Calculated properties

| crystal | symmetry | system | theory | remark | result |
|---|---|---|---|---|---|
| ordered Ge$_{3.5}$Si$_{1.5}$C$_{2}$ | Cm | neutral germanium-on-silicon antisite (Ge$_{Si}$) (next to 3 Ge and 1 Si), 42 atoms/cell | PBEsol | - | N(E) within ~0.4 eV of E$_{F}$ 0.189 states/eV per atom |
| HfPt2NiSi4 | Pm | Ge substituting for Si (next to 2 Ni), 1 in 16 | PBEsol | - | N(E) within ~0.4 eV of E$_{F}$ 0.362 states/eV per atom |
| strontium palladium antimonide (Sr$_{3}$Pd$_{4}$Sb$_{4}$) | Immm | - | HISS | - | N(E) within ~0.4 eV of E$_{F}$ 0.370 states/eV per atom |
| Mg$_{2}$LaPt$_{2}$ intermetallic | P4/mmm | neutral platinum-on-lanthanum antisite (Pt$_{La}$), 30 atoms/cell | HSE06 | - | N(E) within ~0.4 eV of E$_{F}$ 0.371 states/eV per atom |
| gamma-Nb$_{4}$N$_{3}$ | I4/mmm | cobalt atom occupying a niobium lattice site (Co$_{Nb}$) (4-fold site), 5% Co substitution | PBEsol | - | N(E) within ~0.4 eV of E$_{F}$ 0.425 states/eV per atom; spin polarization near E$_{F}$ -4.74 %; net μ$_{spin}$ per cell 1.5 Bohr magnetons; maximum local spin moment 1.292 Bohr magnetons |
| Ca$_{2}$PdZn$_{3}$Al$_{4}$ intermetallic | P$\bar{4}$m2 | neutral vacancy on the calcium sublattice (V$_{Ca}$), 30 atoms/cell | r2SCAN-L | doubtful | N(E) within ~0.4 eV of E$_{F}$ 0.484 states/eV per atom |
| tantalum aluminum boride (Ta$_{4}$AlB$_{10}$) | P6/mmm | - | PBEsol | - | N(E) within ~0.4 eV of E$_{F}$ 0.256 states/eV per atom |
| tungsten indium oxide (WInO$_{4}$) | P2$_{1}$/c | - | r2SCAN+rVV10 | - | N(E) within ~0.4 eV of E$_{F}$ 0.395 states/eV per atom |
| barium palladium bismuth phosphide (BaPd$_{4}$BiP$_{2}$) | P4/mmm | - | PBEsol | - | N(E) within ~0.4 eV of E$_{F}$ 0.644 states/eV per atom |
| barium silver gallium germanide (Ba$_{2}$AgGa$_{4}$Ge$_{3}$) | C222 | zinc atom occupying a gallium lattice site (Zn$_{Ga}$) (site 1 of 3), 1/12 substitution | r2SCAN | - | N(E) within ~0.4 eV of E$_{F}$ 0.314 states/eV per atom |
| Bi$_{3}$AsSe$_{2}$ | C2/c | neutral vacancy on the bismuth sublattice (V$_{Bi}$) (site 2 of 2), 36 atoms/cell | LDA | - | N(E) within ~0.4 eV of E$_{F}$ 0.433 states/eV per atom |
| RuCoCu$_{2}$Al$_{6}$ intermetallic | P3m1 | - | LDA | - | N(E) within ~0.4 eV of E$_{F}$ 0.389 states/eV per atom |
| tantalum boride (Ta$_{3}$B$_{2}$) | P4/mbm | vanadium atom occupying a tantalum lattice site (12-fold site), 1/18 substitution | rMS-RPBEl | - | N(E) within ~0.4 eV of E$_{F}$ 0.287 states/eV per atom |
| In3Se4 | R-3m | Ta substituting for In (6-fold site), 8.33% Ta | LDA | - | N(E) within ~0.4 eV of E$_{F}$ 0.348 states/eV per atom |
| ScHfIr2 | Cmmm | - | TPSS | - | N(E) within ~0.4 eV of E$_{F}$ 0.535 states/eV per atom |
| Ti$_{3}$Ta$_{3}$C$_{4}$Si$_{2}$ | P$\bar{3}$m1 | neutral vacancy on the tantalum sublattice (V$_{Ta}$) (6-fold site), 48 atoms/cell | r2SCAN-L | - | N(E) within ~0.4 eV of E$_{F}$ 0.323 states/eV per atom |
| LaPtCu$_{4}$ intermetallic | F$\bar{4}$3m | - | MS1 | - | N(E) within ~0.4 eV of E$_{F}$ 0.454 states/eV per atom |
| scandium carbide (Sc$_{2}$C) | P$\bar{3}$m1 | zirconium atom occupying a scandium lattice site (Zr$_{Sc}$), 1/18 substitution | r2SCAN+SOC | - | N(E) within ~0.4 eV of E$_{F}$ 0.756 states/eV per atom |
| Sr$_{4}$Mg$_{3}$Al intermetallic | P4/mmm | neutral aluminum interstitial (Al$_{i}$), 32 atoms/cell | r2SCAN+SOC | - | N(E) within ~0.4 eV of E$_{F}$ 0.709 states/eV per atom |
| manganese cobalt germanide (MnCo$_{2}$Ge) | Fm$\bar{3}$m | molybdenum atom occupying a manganese lattice site (Mo$_{Mn}$), 1/8 substitution | PBEsol | - | N(E) within ~0.4 eV of E$_{F}$ 0.497 states/eV per atom; spin polarization near E$_{F}$ 33.65 %; net μ$_{spin}$ per cell 39 Bohr magnetons; maximum local spin moment 3.077 Bohr magnetons |
| palladium platinum germanide (PdPt$_{3}$Ge$_{2}$) | Pmc2$_{1}$ | neutral vacancy on the platinum sublattice (V$_{Pt}$) (site 1 of 3), 24 atoms/cell | PBEsol | - | N(E) within ~0.4 eV of E$_{F}$ 0.222 states/eV per atom |
| vanadium indium aluminum oxide (VIn$_{2}$AlO$_{6}$) | R3 | neutral vacancy on the indium sublattice (v$_{In}$) (site 2 of 2), 40 atoms/cell | PBEsol | - | N(E) within ~0.4 eV of E$_{F}$ 0.290 states/eV per atom; spin polarization near E$_{F}$ 98.90 %; net μ$_{spin}$ per cell 5 Bohr magnetons; maximum local spin moment 1.306 Bohr magnetons |
| hafnium niobium chromium nitride (Hf$_{2}$NbCr$_{2}$N$_{5}$) | R3m | oxygen atom occupying a nitrogen lattice site (O$_{N}$) (next to 3 Hf and 3 Nb), 1/20 substitution | r2SCAN | - | N(E) within ~0.4 eV of E$_{F}$ 0.282 states/eV per atom; spin polarization near E$_{F}$ 14.12 %; net μ$_{spin}$ per cell 22.03 Bohr magnetons; maximum local spin moment 2.605 Bohr magnetons |
| Ni3Sn | P63/mmc | In substituting for Sn, 1 in 6 | r2SCAN | doubtful: the average over energy may be far from the value at the Fermi level itself, and can even change the other way | N(E) within ~0.4 eV of E$_{F}$ 0.855 states/eV per atom |